Pt2Ga13 (P-1) by r2SCAN => density of states at the Fermi level with spin-orbit coupling 0.30 per eV per atom
Y6Pd5Pt (Cmmm) by r2SCAN => density of states at the Fermi level with spin-orbit coupling 0.57 per eV per atom
Sr2Ag3Sn4Ge (P-4m2) by r2SCAN => density of states at the Fermi level with spin-orbit coupling 0.36 per eV per atom
LaPdSn2 (P21/m) by r2SCAN => density of states at the Fermi level with spin-orbit coupling 0.40 per eV per atom
ThGa2 (I41/amd) by r2SCAN => density of states at the Fermi level with spin-orbit coupling 0.11 per eV per atom
Ca2Au3ZnSi4 (P-4m2) by r2SCAN => density of states at the Fermi level with spin-orbit coupling 0.26 per eV per atom
CsAu5Ga9 (P63/mmc) by r2SCAN => density of states at the Fermi level with spin-orbit coupling 0.32 per eV per atom
NiRu4Ir5 (P4/mmm) by r2SCAN => density of states at the Fermi level with spin-orbit coupling 0.98 per eV per atom, cohesion energy calculated with SO coupling 6.12 eV atom⁻¹
TiTaNbPd (F-43m) by r2SCAN => density of states at the Fermi level with spin-orbit coupling 0.47 per eV per atom
Hf2InAl (P4/mmm) by r2SCAN => density of states at the Fermi level with spin-orbit coupling 0.69 per eV per atom
Ba2SrPt2 (C2/m) by r2SCAN => density of states at the Fermi level with spin-orbit coupling 0.42 per eV per atom
YSc2SnC (P4/mmm) by r2SCAN => density of states at the Fermi level with spin-orbit coupling 0.50 per eV per atom
PrOs2Si2 (I4/mmm) by r2SCAN => density of states at the Fermi level with spin-orbit coupling 0.47 per eV per atom
Hf2TiNi3PdAs4 (Pm) by r2SCAN => density of states at the Fermi level with spin-orbit coupling 0.17 per eV per atom
Rh2PtSb (P4/mmm) by r2SCAN => density of states at the Fermi level with spin-orbit coupling 0.68 per eV per atom
CuAsTeO6 (P-31c) by r2SCAN => density of states at the Fermi level with spin-orbit coupling 0.21 per eV per atom
Y6Mg5Au (Cmmm) by r2SCAN => density of states at the Fermi level with spin-orbit coupling 0.82 per eV per atom
Ta3Mn2 (P4/mmm) by r2SCAN => density of states at the Fermi level with spin-orbit coupling 0.33 per eV per atom, cohesion energy calculated with SO coupling 5.90 eV atom⁻¹
Ti3Au2Al (P4/mmm) by r2SCAN => density of states at the Fermi level with spin-orbit coupling 0.56 per eV per atom
Sr4IrAg (C2/c) by r2SCAN => density of states at the Fermi level with spin-orbit coupling 0.58 per eV per atom
La6Ge2BiTe3 (C2/m) by r²SCAN+rVV10 => density of states at the Fermi level with spin-orbit coupling 0.24 per eV per atom
Ba3CdTe2O9 (P-3m1) by r2SCAN => density of states at the Fermi level with spin-orbit coupling 0.013 per eV per atom
TiTaP (Pnma) by r2SCAN => density of states at the Fermi level with spin-orbit coupling 0.44 per eV per atom, cohesion energy calculated with SO coupling 6.19 eV atom⁻¹
Ti2WZn (P4/mmm) by r2SCAN => density of states at the Fermi level with spin-orbit coupling 0.81 per eV per atom, cohesion energy calculated with SO coupling 4.72 eV atom⁻¹
HfZrAs2 (P-3m1) by r2SCAN => density of states at the Fermi level with spin-orbit coupling 0.30 per eV per atom
Ta2VB4 (Immm) by r2SCAN => density of states at the Fermi level with spin-orbit coupling 0.35 per eV per atom, cohesion energy calculated with SO coupling 7.14 eV atom⁻¹
TaW8Mo3 (C2/m) by r2SCAN => density of states at the Fermi level with spin-orbit coupling 0.34 per eV per atom
Pd2Pt6Cu (P-6m2) by r2SCAN => density of states at the Fermi level with spin-orbit coupling 1.15 per eV per atom
Pr3Rh4Sn13 (Pm-3n) by r2SCAN => density of states at the Fermi level with spin-orbit coupling 0.31 per eV per atom
CoPt3Cu2 (Cmmm) by r2SCAN => density of states at the Fermi level with spin-orbit coupling 0.49 per eV per atom, cohesion energy calculated with SO coupling 4.79 eV atom⁻¹
Ir4AlB3 (Pmmm) by r2SCAN => density of states at the Fermi level with spin-orbit coupling 0.21 per eV per atom, cohesion energy calculated with SO coupling 6.33 eV atom⁻¹
Mg3Rh4Sb (R-3m) by r2SCAN => density of states at the Fermi level with spin-orbit coupling 0.22 per eV per atom